Computed values

At the rev-vdW-DF2 level, MoHCp2 adsorbed on Si-terminated Mo5Si3(110) shows an intramolecular C–H bond length of the adsorbed species of 1.19 Å and an intramolecular Mo–H bond length of the adsorbed species of 1.70 Å.
According to r2SCAN, NiSi2 (nickel disilicide) [No. 225] (CaF2-type, under uniaxial tensile stress along [111]) has a length of the most stretched Si–Si bond at 12.5% tensile strain of 2.955 Å, a length of the most stretched Si–Si bond at 15% tensile strain of 3.037 Å, a length of the most stretched Si–Si bond at 17.5% tensile strain of 3.124 Å, a length of the most stretched Si–Si bond at 20% tensile strain of 3.195 Å, a length of the most stretched Si–Si bond at 22.5% tensile strain of 3.269 Å and a length of the most stretched Si–Si bond at 25% tensile strain of 3.335 Å.
At the r2SCAN with semicore states level, an O atom (bonded to 1 In, 1 Ga and 1 Zn at 1.81 to 2.05 Å) in a-In–Ga–Zn–O with cation ratio In:Ga:Zn = 2:1:1 (pristine structure from quench run 8) (remark: such values missed their lab check; a learned potential made the glass) shows a ¹⁷O quadrupolar coupling constant C_Q of 4.50 MHz.
At the r2SCAN level, B on Ga's site next to a vacancy of As in zinc-blende GaAs [F-43m] (net spin 1 μB at charge 0 and 0 μB at charge -1, in a metastable form at charge 0) (remark: the same atoms are lower as another defect; a lower electronic state was found; the pair isn't bound at some charges; such energies were too low in their lab check) shows an E_opt (vertical), electron photoionization to the conduction band from charge -1 of 0.59 eV and a photon energy of vertical emission on hole capture at charge -1, if radiative of 0.37 eV.
According to DD-r2SCAN, Ni on Ti's site in tetragonal SrTiO3 [I4/mcm] (net spin 1 μB at charge -1 and 2 μB at charge -2) (remark: one charge is never the lowest (negative U); depends on the cell's size; may include a distortion of the host itself) has an ε(−/2−) − Ev of 0.99 eV and an Ec − ε(−/2−) of 2.76 eV.
According to r2SCAN, the C_O–Ti_Zr pair in baddeleyite (zirconium oxide) (q = +2, 3-fold coordinated O site, host O–Zr bond lengths 2.05–2.16 Å) has a Bader partial charge q on one zirconium atom lying 2.9 Å from the defect center of 2.59 e, a Bader partial charge q on one oxygen atom lying 3.1 Å from the defect center of -1.30 e, a q_Bader(O) averaged over 2 atoms 3.3 Å from the defect center of -1.33 e, a Bader partial charge q on one zirconium atom lying 3.3 Å from the defect center of 2.65 e, a Bader partial charge q on one zirconium atom lying 3.4 Å from the defect center of 2.68 e and a q_Bader(O) averaged over 2 atoms 3.4 Å from the defect center of -1.31 e.
At the r2SCAN+rVV10 level, cubic rocksalt (B1) GaN with zinc and tin substituting 8.33% and 8.33% of the cations, respectively (no applied stress, one SQS realization with cell contents Ga40Zn4Sn4N48) (remark: this method missed its lab check) shows an energy difference from the wurtzite phase, E − E_wurtzite of 783.0 meV per formula unit.
According to PBEsol, atomic copper adsorbed on the (100) surface of TiN (titanium mononitride) [No. 225] (surface: vicinal (501), unreconstructed, step direction: [010], terrace width: 10.5 Å, coverage: 1 Cu per 8.4 Å of step, site: terrace center, Ti neighbors: 2 (terrace)) has a height relative to the unrelaxed terrace of 2.14 Å and a nearest Cu–Ti separation of 2.61 Å.
At the r2SCAN+rVV10 level, an unsupported 6-cation-layer ZrO2 (001) slab cleaved from the monoclinic P21/c phase (2×1 lateral cell (54 Å²), no adsorbates, 1 substitutional Ti at Zr sites, dopants in cation layer 1 from the surface) (remark: not checked against measurements) shows an average bond-vector distortion on doping, cation layer 1 counted from the dopant side of 0.12 Å, an average bond-vector distortion on doping, cation layer 2 counted from the dopant side of 0.05 Å, an average bond-vector distortion on doping, cation layer 3 counted from the dopant side of 0.02 Å, an average bond-vector distortion on doping, cation layer 4 counted from the dopant side of 0.01 Å, an average bond-vector distortion on doping, cation layer 5 counted from the dopant side of 0.00 Å and an average bond-vector distortion on doping, cation layer 6 counted from the dopant side of 0.00 Å.
According to r2SCAN, Ge-site Ag impurity at the 90-degree Shockley partial dislocation in Ge (germanium) [No. 227] (Burgers vector 1/6⟨112⟩, line along ⟨110⟩, glide plane (111), core structure: glide set, with the double-period reconstruction, one defect per 16.1 Å of line) (remark: not checked against measurements) has a (+1/0) transition level above the bulk valence band maximum for the defect in bulk material of 0.04 eV and a (0/-1) transition level above the bulk valence band maximum for the defect in bulk material of 0.13 eV.
At the r2SCAN with semicore states level, an O atom (bonded to 2 Ga and 1 Zn at 1.83 to 1.94 Å) in a-In–Ga–Zn–O with cation ratio In:Ga:Zn = 1:2:1 (pristine structure from quench run 8) (remark: such values missed their lab check; a learned potential made the glass) shows a ¹⁷O quadrupolar coupling constant C_Q of 5.28 MHz.
At the PBEsol on r2SCAN geometries level, beryllium on the iridium sublattice at the γus configuration for (111) slip by 1/6[11-2] in Ir (iridium) [No. 225] (remark: not checked against measurements) shows an E_seg at the site nearest the fault plane, negative for binding of -0.109 eV and a segregation energy to the near-fault site favored by r2SCAN, though not by this method, with negative values indicating binding of -0.074 eV.